Calculated properties

At the B3LYP-D3(BJ) level, HF/trifluoroacetic acid at 140 °C and 10000 Pa (remark: the pressure is the additive's, beside 1,000 Pa of HF) shows an additive-assisted transition-state energy on nitride of -0.45 eV and an oxide TS energy (with additive) of 0.26 eV.